Simulation summary

formula & space group & case & theory & remark & result \\
\hline
RbIn$_5$S$_8$ & C2/m, monoclinic & magnesium dopant on an indium site, site 2d at 0 0.5 0.5, in the growth that favours it most & r2SCAN with HSE06 band edges & - & formation energy with Fermi level in mid gap 0.57 eV \\
MgHgS2 & P3m1 & F on S's site, site 1b at 1/3 2/3 0.1, in the growth that favours it most & r2SCAN with HSE06 band edges & - & formation energy with Fermi level at valence band top (charge +1) 0.39 eV; formation energy with Fermi level at valence band top (charge -1) 3.36 eV \\
CaMg3(CO3)4 & R32 & Li on Ca's site & r2SCAN with HSE06 band edges & further charges may be stable & zero phonon line (electron capture at charge 0) 5.26 eV; relaxation energy (electron capture at charge 0) 1.34 eV; mean phonon energy (electron capture at charge 0) 98 meV; lower bound on the Huang Rhys factor (electron capture at charge 0) 13.6; classical barrier to nonradiative capture (electron capture at charge 0) 2.88 eV; emission peak if radiative (electron capture at charge 0) 3.92 eV \\
chalcopyrite CuBSe2 & I-42d & Se on B's site & r2SCAN with HSE06 band edges & - & zero phonon line (electron capture at charge 0) 1.29 eV; relaxation energy (electron capture at charge 0) 0.15 eV; mean phonon energy (electron capture at charge 0) 25 meV; classical barrier to nonradiative capture (electron capture at charge 0) 2.12 eV; emission peak if radiative (electron capture at charge 0) 1.14 eV; emission width at 300 K (electron capture at charge 0) 0.22 eV \\
(110) MgHg$_3$Te$_4$ surface & Pmn2$_1$, orthorhombic & top layer MgTe, then HgTe, from the bulk band edges & r2SCAN+rVV10 & - & electron affinity 4.79 eV \\
diamond-cubic Ge & - & H$_{i}$ migration, +1 charge state & r2SCAN & - & migration barrier (in all three dimensions) 0.59 eV \\
AlN0.933As0.067 & P63mc & random alloy & r2SCAN & - & formation energy -1.45 eV/atom \\
Cu$_2$ZnGeTe$_4$ & I$\bar{4}$, tetragonal & copper on the zinc site, in the growth that favours it most & r2SCAN+rVV10 with HSE06 band edges & - & formation energy with Fermi level in mid gap 0.02 eV \\
Cu$_2$CdSiTeSe$_3$ & Cm, monoclinic & fluorine dopant on a selenium site, site 4b at 0.36 0.28 0.22, in the growth that favours it most & r2SCAN with HSE06 band edges & - & formation energy with Fermi level in mid gap 1.49 eV \\
SiP2Se6 & R3 & (0001) surface, ending in 3 Se over P, from the bulk band edges & HSE06 & - & ionization potential 6.24 eV \\
layered hexagonal MgMoN$_2$ & - & self-trapped hole (STH) & r2SCAN & no self-trapped carrier was found & trapping energy 0.00 eV \\
(10$\bar{1}$1) CaIr$_3$Si$_7$ surface & R$\bar{3}$c, rhombohedral & top layer Si, then Si and IrSi & r2SCAN & - & work function 4.56 eV \\
(0001) W$_2$Se$_3$S surface & P$\bar{6}$m2, hexagonal & top layer Se, then W, Se, Se, W, Se and Se, from the bulk band edges & HSE06 & - & electron affinity 4.33 eV \\
(001) Cu$_2$AuGa surface & Pmmn, orthorhombic & top layer Au, then Ga & r2SCAN & - & work function 4.65 eV \\
Ca5SnTe6 & C2/m & (101) surface, ending in Ca3SnTe4 (out of Ca5SnTe6) over Ca5SnTe6, from the bulk band edges & HSE06 & - & ionization potential 4.94 eV \\
(101) PbSnS$_3$ surface & Pnma, orthorhombic & top layer Pb, then a half layer of S, S, PbS and Sn & r2SCAN+rVV10 & - & surface energy 0.45 J/m2 \\